Computed values

We ran HSE06 on Y2TeI4 (P21/m) and found that its calculated electronic band gap is 2.03 eV. We ran r2SCAN on MnTiB4 (P6/mmm) and found that its ΔH_f is -0.65 eV/atom. We ran r2SCAN+rVV10 on Mn2CoCs2Te4 (P4222) and found that its maximum altermagnetic spin splitting is 0.21 eV, its average altermagnetic spin splitting is 0.042 eV and its energy gain of the most stable altermagnetic configuration over the lowest non-altermagnetic one is 0.6 meV per magnetic atom. We ran r2SCAN on Bi2Rh3Se2 (C2/m) and found that its bulk modulus is 54 GPa. We ran r2SCANh on PdNa2H3 (Pmmm) and found that its V/N is 14.5 Å^3/atom. When Bi3Cd4K (R-3m) (spin-unpolarized) is calculated with r2SCAN, the shear modulus G is 11 GPa and the E-modulus is 29 GPa. We ran HSE06 on AlCsI4 (I41/amd) and found that its calculated minimum vertical gap between the valence and conduction bands is 4.26 eV. We ran r2SCAN on CuZn2Mn3O8 (P-1) and found that its density is 5.56 g/cm3, its energy relative to the most stable decomposition products is 33 meV per atom and its cohesive energy per atom is 4.56 eV/atom. When InKF4 (Cmc21) is calculated with r2SCAN, the shear modulus G is 17 GPa and the E-modulus is 42 GPa. When CdCsP (P213) is calculated with HSE06, the calculated minimum vertical gap between the valence and conduction bands is 1.58 eV. We ran r2SCAN+U fit to orders, mean field on KNiO2 (P212121) (transition: Néel) and found that its mean-field Néel temperature T_N from energy mapping is 762 K. When CaC2 (P3121) is calculated with r2SCAN, the density is 2.21 g/cm3, the energy relative to the most stable decomposition products is 94 meV per atom and the cohesive energy per atom is 5.91 eV/atom. When CaC2 (I4/mmm) is measured, the density is 2210 kg/m³, or 2.21 g/cm³ (293 K). We ran HSE06 on GaBa3SiH5 (R3m) and found that its calculated electronic band gap is 1.25 eV. When MgGeAs2 (I-42d) is calculated with r2SCANh, the calculated electronic band gap is 1.72 eV. When Tl2CuNiFeS4 (P4222) is calculated with HSE06+D3, the ΔH_f is -0.49 eV/atom. When PbO (Cmc21) is calculated with HSE06+D3, the ΔH_f is -1.00 eV/atom. In the lab, PbO (phase not stated) shows a formation enthalpy of -217.86 kJ/mol (298 K).